Compound	Space group	Case	Functional	Remark	Result
wurtzite Ga0.67Sc0.33N(0001) sandwiched between short-circuited B-terminated ZrB2(0001) electrodes	-	film of 8 cation planes, ordered alloy, rarer cation arranged in zigzag chains, ZrB2 in the AlB2 structure strained in-plane to the film, abrupt interfaces and a single domain, plane 1 at the interface P points away from	r²SCAN+rVV10	not checked against measurements	average Bader charge of the cations in cation plane 1 1.70 e; average Bader charge of the cations in cation plane 2 1.70 e; average Bader charge of the cations in cation plane 3 1.69 e; average Bader charge of the cations in cation plane 4 1.69 e; average Bader charge of the cations in cation plane 5 1.70 e; average Bader charge of the cations in cation plane 6 1.69 e
a-Ga-Zn-O (cation ratio Ga:Zn = 5:1)	-	O atom (bonded to 3 Ga at 1.84 to 1.97 Å), defect-free, melt-quenched sample 6	HSE06 on r²SCAN geometries	such values missed their lab check; a learned potential made the glass	C_Q(¹⁷O) 6.49 MHz
β-Si3N4(0001) with 6.0 NH2 and 6.0 NH per nm²	-	reaction N-H* + B(OEt)3 → N-B(OEt)2* + EtOH (first ligand exchange), 1.50 nm² cell	transition-state theory on HSE06-D3(BJ)//r²SCAN+rVV10	r2SCAN+rVV10 missed its lab check on barriers	log10 of the rate constant (s⁻¹) for reaction from the adsorbed state at 100 °C -3.8; log10 of the rate constant (s⁻¹) for reaction from the adsorbed state at 200 °C -0.4; log10 of the rate constant (s⁻¹) for reaction from the adsorbed state at 300 °C 1.8; log10 of the rate constant (s⁻¹) for reaction from the adsorbed state at 400 °C 3.4
the reaction CCHCHCHCHC* + O* → CCHCHCHCC* + OH* on Ir(100)	-	-	RPBE//rev-vdW-DF2	not checked against measurements	reaction energy with each species adsorbed separately -0.35 eV
surface step SiH4* + Cl* → SiH3* + HCl* on the Si-terminated Mo3Si(110) surface carrying 8.9 preadsorbed Cl per nm²	-	slab area 1.35 × 10⁻¹⁴ cm² per cell	harmonic transition-state theory on RPBE//rev-vdW-DF2	the layer rearranges into a higher form than its reference, and a lower one may exist	common logarithm of the rate constant of the forward reaction in s⁻¹ per site, at 200 °C and unit coverages -21.2; common logarithm of the rate constant of the forward reaction in s⁻¹ per site, at 300 °C and unit coverages -15.8; common logarithm of the rate constant of the forward reaction in s⁻¹ per site, at 400 °C and unit coverages -11.9; log10 of the backward rate constant in site⁻¹ s⁻¹ at 300 °C and unit coverages -9.7
reaction Pt(CH3)3(Cp)* → Pt(cyclo[CCHCHCHCH])(CH3)3* + H* on Si-terminated PtSi(011) (axes b < a < c) precovered with 5.7 I per nm²	-	slab area 1.58 × 10⁻¹⁴ cm² per cell	r²SCAN+rVV10//rev-vdW-DF2	the same calculation in rev-vdW-DF2 missed its lab check on clean surfaces' barriers; the surface itself rearranges; the layer rearranges into a higher form than its reference, and a lower one may exist	forward activation barrier from the adsorbed reactant 1.96 eV
Al-substituted Si site at the coincidence heterointerface of Si-terminated CoSi2(111) with body-centered cubic Ta(110)	-	solute coverage 1 atom per 1.22 nm², 5:8 coincidence cell, 24.7° rotation, Ta strained 0.5% and -1.5%	RPBE	the same calculation in r2SCAN missed its lab check; an idealized interface, with no sites tried inside the Ta; the conductor would break within itself first	change in Griffith work of interfacial separation per solute atom (Rice-Wang, negative if embrittling), solute on the CoSi2 fracture surface 0.26 eV
CO adsorbed on α-cristobalite SiO2(101) with 4.9 Si-H per nm²	-	coverage 0.61 per nm², intact	r²SCAN+rVV10	-	surface deformation energy 0.00 eV; energy cost of distorting the adsorbate from its free geometry to its adsorbed geometry 0.00 eV; interaction energy between the deformed adsorbate and the deformed surface -0.14 eV; non-local dispersion part of the adsorption energy -0.09 eV; change in zero-point energy upon adsorption 0.02 eV; highest harmonic vibrational frequency of the adsorbate 2190 1/cm
a-In-Zn-O (cation ratio In:Zn = 1:3)	-	O atom (bonded to 4 Zn; 3.02 Å from the defect) at an O vacancy with one H 4.1 Å away (charge -1; as H on metal; the missing O was bonded to 1 In and 3 Zn; the metals nearest to the vacant site are In at 1.4 Å, Zn at 1.8 Å, Zn at 2.1 Å, Zn at 2.7 Å and Zn at 3.3 Å)	HSE06 on r²SCAN geometries	such values missed their lab check; a learned potential made the glass; it may ionize in a larger cell; metals trap two of the electrons, and in HSE06 such forms are almost never as stable as charge +1	C_Q(¹⁷O) -2.39 MHz
SiH3SiH2 on Si-terminated TaSi2(10-12) with 7.9 preadsorbed CH3 per nm²	-	slab area 1.53 × 10⁻¹⁴ cm² per cell	RPBE//rev-vdW-DF2	the same calculation in rev-vdW-DF2 missed its lab check on clean surfaces; the surface itself rearranges; the layer rearranges into a higher form than its reference, and a lower one may exist; an adsorbed state may be short-lived; the layer has a lower arrangement that the search missed; the clean surface was searched harder than the layer	change in adsorption energy relative to the clean surface (positive = weaker binding) 1.14 eV
diamond (C)	-	substitutional Hg dopant (HgC), charge +1, spin 3/2, about Td symmetry, nucleus: C with 4 C at 1.52 to 1.55 Å, 2.27 Å from the atom with the most spin, mean of 12 alike	DD-PBE0 on HSE06 geometries	-	¹³C Fermi contact term a 10.3 MHz; b(¹³C) (where A∥ = a + 2b) 1.71 MHz; N↑ − N↓ in the atom's Voronoi cell 0.037 electrons
amorphous phase of In-Ga-Zn-O with 1:4:1 cation stoichiometry	-	O atom (neighbours Ga at 1.84 Å (which has 4 O), Zn at 1.98 Å (4 O), Zn at 2.09 Å (4 O), Zn at 2.16 Å (4 O)), defect-free, melt-quenched sample 8, broadened by 1 eV, energy scale aligned to the experimental peak of ZnO	LAK with a full core hole on r²SCAN geometries	not checked against measurements; a learned potential made the glass	O K-edge absorption cross section at the 1st of 3 peaks 1.11 Mb; O K-edge absorption cross section at the 2nd of 3 peaks 0.90 Mb; O K-edge NEXAFS cross section at the 3rd of 3 maxima 0.33 Mb
zinc-blende GaP	F-43m	Ga on P's site, net spin 3 μB at charge +1 and 2 μB at charge 0	DD-r²SCAN	the spin is unsure; such values missed their lab check	vertical PL energy, conduction band electron captured by the defect at q = +1 1.60 eV; Franck-Condon photoionization energy for electron release from charge 0 2.18 eV; photon energy of vertical emission on hole capture at charge 0, if radiative 0.18 eV; vertical optical ionization energy, hole to the valence band, initial charge state +1 0.75 eV
silicon nitride wet-etch step in which aqueous H3O⁺ breaks the Si-N bond of the model cluster SiF3-N(SiH3)2 by acid hydrolysis	-	2 added explicit waters, c(etchant) = 1 mol/L, along the associative path	ωB97M-V/SMD//B3LYP-D4	this method missed its lab check	Gibbs energy change ΔG for forming the prereaction complex from the separated reactants at 25 °C 35.6 kJ mol⁻¹; first transition-state free energy referenced to the reactants at infinite separation (silicon–oxygen bond formation, 25 °C) 61.5 kJ mol⁻¹; Gibbs free energy of the first intermediate (adduct) relative to the separated reactants at 25 °C 59.7 kJ mol⁻¹; ΔG‡(TS2, H transfer) measured from the separated reactants at 25 °C 74.1 kJ mol⁻¹; Gibbs free energy change from the separated reactants to the second intermediate, an adduct, at 25 °C 40.4 kJ mol⁻¹; Int3 adduct free energy vs. free reactants (25 °C) 32.1 kJ mol⁻¹
atomistic model 3 of SiO2 on the (001) surface of silicon	-	Si atom (bonded to 1 H at 1.47 Å and 3 Si at 2.32 to 2.33 Å; bonded to the added H; 2.1 Å into the Si from the interface) at a Si vacancy with added 4 H (charge 0; 3.4 Å into the Si from the interface) in a stack	PBEsol ΔSCF on HSE06 geometries	atoms' shifts narrowly missed their lab check; one small model of the interface; the frozen core made Si's shifts 12% too large in test molecules	ΔEB(Si 2p) referenced to the mean EB inside the Si without the defect -0.20 eV; Si 2p initial-state shift with respect to the average binding energy in the interior of the silicon without the defect -0.54 eV; Si 2p final-state shift, referenced to the mean peak position in the interior of the pristine Si 0.34 eV
amorphous AlOF	-	ligand transfer F* + Ga(CH3)3 → CH3* + GaF(CH3)2, which hands CH3 to a top Al atom (originally bonded to 4 F and 2 O), 1.39 nm² cell	HSE06-D3(BJ)//r²SCAN+rVV10	not checked against measurements; one site of one small amorphous model; the ligand ends on another atom; the starting site has a lower form	ΔE_reaction, most strongly bound state found to noninteracting products 2.36 eV
trigonal Nb2N	#162	Bi-for-N substitution (BiN), most stable of the symmetry-inequivalent sites	RPBE on r²SCAN geometries	not checked against measurements	solution energy of Bi relative to bulk Bi and N2 9.91 eV
short-circuited Rh(111)/Hf0.5Zr0.5O2(111)/Rh(111) capacitor with the film in the ferroelectric Pca2_1 phase	-	6 cation planes thick, ordered alloy, fcc Rh strained to fit the film, abrupt single-domain model, polarization counted from cubic fluorite, with 1/2 O added and 1/2 H added for each outermost cation at its top interface, at the top electrode	r²SCAN+rVV10	this method missed its lab check; includes any change in the interface's bonding	change in the interfacial barrier EC − EF on ferroelectric switching (P away from minus toward the electrode) -0.27 eV; effective interfacial screening length -0.034 angstrom
bare AlN(10-10) surface	-	ordered monolayer of the thiol C11H24S (R-SH → RS* + H*, R = undecyl, H* on a surface anion), grafting density 2.59 molecules/nm², 2 per simulation cell	BEEF-vdW on rev-vdW-DF2 geometries	this kind of calculation missed its lab check; such changes were mostly too negative	work function shift ΔΦ on coating (vacuum-level step, excluding band bending) -0.76 eV
3C-SiC	F-43m	W on Si's site, neutral, 2 unpaired electrons, 1e20 defects/cm³	r²SCAN + T-matrix and Boltzmann transport	this method missed its lab check; leaves out scattering by the defect's spin or reorientation	mean phonon-defect scattering rate at 2 THz (mass perturbation only) 3.2 ns⁻¹; mean phonon-defect scattering rate at 3 THz (mass perturbation only) 39 ns⁻¹; mean phonon-defect scattering rate at 4 THz (mass perturbation only) 620 ns⁻¹; mean phonon-defect scattering rate at 6 THz (mass perturbation only) 140 ns⁻¹; mean phonon-defect scattering rate at 8 THz (mass perturbation only) 66 ns⁻¹; mean phonon-defect scattering rate at 12 THz (mass perturbation only) 62 ns⁻¹
SiH3N(CH3)2* dissociating to N(CH3)2* + SiH3* on Ni/Si-terminated NiSi(111) carrying 0.6 preadsorbed iPr-dad per square nanometre	-	1.54 nm² cell, iPr-dad: 1,4-diisopropyl-1,4-diazabutadiene	harmonic transition-state theory on optB88-vdW//rev-vdW-DF2	the same calculation in rev-vdW-DF2 missed its lab check on clean surfaces' barriers; an adsorbed state may be short-lived; may be too fast, as any rise to the separated fragments isn't counted	200 °C forward rate constant, log10(k/s⁻¹) 13.0; 300 °C forward rate constant, log10(k/s⁻¹) 13.0; 400 °C forward rate constant, log10(k/s⁻¹) 13.0
amorphous phase of In-Ga-Zn-O with 2:1:2 cation stoichiometry	-	O atom (neighbours Zn at 1.86 Å (which has 4 O), Zn at 1.92 Å (4 O), In at 1.99 Å (4 O); 2.61 Å from the defect) at interstitial H (charge -1; as H on metal; nearest metals Zn at 1.7 Å, Zn at 1.8 Å, In at 3.0 Å, Ga at 3.0 Å and In at 3.2 Å)	LAK ΔSCF on r²SCAN geometries	not checked against measurements; a learned potential made the glass; usually not the lowest form at this charge; without the cell's charged background, about 0.2 eV higher per unit of positive charge	O 1s BE shift vs. mean O BE of the defect-free film -0.12 eV
cubic PtAl2	#225	Ag diffusing by the vacancy mechanism, on the Al sublattice, in a pair with one Al vacancy	optB86b-vdW on r²SCAN geometries	not checked against measurements; activation energies built on it missed their lab check	3D migration barrier 0.88 eV; maximum saddle-point energy of the dopant-moving jumps, with the lowest dopant–vacancy pair as zero 0.54 eV
gaseous AlH3(PH3)	-	name: trihydrido(phosphine)aluminium	G0W0@ωB97X-D3(BJ)//ωB97X-D3(BJ)	-	IE of occupied level 1, numbered from the top with degenerate levels merged 10.5 eV
SiCl3CH3 adsorbed on the TiSi2 (131) facet terminated by silicon and titanium (C54 structure, a axis shortest, c axis longest)	-	-	optB88-vdW//rev-vdW-DF2	the same calculation in rev-vdW-DF2 missed its lab check	surface binding energy of the adsorbate, Eb (negative if bound) -1.04 eV; energy of formation from CH4(g), SiH4(g), HCl(g) and H2(g) -3.50 eV
carbon dangling bond with three silicon back bonds near the interface between SiO2 and the polar surfaces of 4H-SiC	-	0.8 Å into the 4H-SiC from interface 2, the C face, (000-1), of 4H-SiC against SiO2, total charge 0, reaction: C-H + H2O → C-OH + H2	r²SCAN+rVV10	one path at one site in one model; a lower spin state wasn't relaxed; not checked against measurements	energy barrier from the initial state to the transition state 5.87 eV; reverse barrier 3.60 eV
reaction H2O* → OH* + H* on Ru(0001) precovered with 1.3 DMPD per nm²	-	1.59 nm² cell, dmpd: 2,4-dimethylpentadienyl	RPBE//rev-vdW-DF2	-	forward activation barrier from the adsorbed reactant 0.75 eV; reverse barrier height, Eb,rev, from products at infinite separation on the surface 0.97 eV
bare wurtzite ZnO(10-10)	-	C atom (in C2H6N; bonded to 3 H and N; one of 2 alike) of the adsorbed product of the step Zr(NMe2)4 → Zr(NMe2)3* + NMe2*, coverage 0.75 per nm²	HSE06 ΔSCF on r²SCAN+rVV10 geometries	not checked against measurements; the product may have lower forms	C 1s BE shift relative to the average over 8 C atoms with 3 H and one N neighbor in free Zr(NMe2)4 molecules -0.70 eV
intermediate of the gas-phase oxidative addition TaHCp2 + N2H4 → TaH(NH2)2Cp2	-	spin multiplicity 3, containing both old and new bonds	ωB97X-D3(BJ)	-	molar entropy at 298 K and 1 bar referenced to the isolated reactants -160.8 J/(mol K); Hirshfeld charge of the first reactant fragment -0.33 e; total spin population on the atoms of the first reactant 1.95
zinc-blende GaAs	#216	interstitial Co (Co_i), charge +1, spin 1, about Td symmetry, nucleus: Co with 4 Ga at 2.57 Å and 6 As at 2.83 Å, part of the defect and with the most spin	DD-PBE0 on HSE06 geometries	transition-metal guests' couplings missed their lab check; the orbital term is left out, and may be large	isotropic hyperfine coupling constant of ⁵⁹Co -119 MHz; ⁵⁹Co anisotropic HFCC T (A∥ = a_iso + 2T) 0.00 MHz
zinc-blende CdTe	F-43m	Pd on Cd's site, net spin 2 μB at charge 0 and 1 μB at charge -1	HSE06 + one-dimensional multiphonon theory	from an extrapolated curve; other routes probably dominate; such values missed their lab check badly, and real capture can be far faster	hole capture cross section by direct multiphonon emission at room temperature for the defect in charge state -1 1.2e-19 cm²; hole capture cross section by direct multiphonon emission at 150 K for the defect in charge state -1 1.2e-23 cm²; hole capture cross section by direct multiphonon emission at 450 K for the defect in charge state -1 7.2e-18 cm²; hole trapping coefficient at room temperature via direct multiphonon emission, trap charge state -1 prior to capture 1.6e-12 cm³/s; activation energy of the hole capture cross section near 300 K for charge state -1 0.30 eV
antiparallel bilayer of GaSe-type AlSe on HfSe2 in AbC BaaB stacking	-	stacking written from the bottom layer up, anion sites capitalized, lattice mismatch fully accommodated by strain	HSE06 on r²SCAN+rVV10 geometries	not checked against measurements	E_VBM(Γ) − E_vac (top side) -6.096 eV; fraction of the VBM state localized on layer 1 from the bottom 100 %; fraction of the VBM state localized on layer 2 from the bottom 0.00 %; M-valley conduction band edge Ec relative to the vacuum level on the upper side -4.835 eV; layer 1 character of the conduction-band minimum (bottom layer = 1) 100 %; layer 2 character of the conduction-band minimum (bottom layer = 1) 0.00 %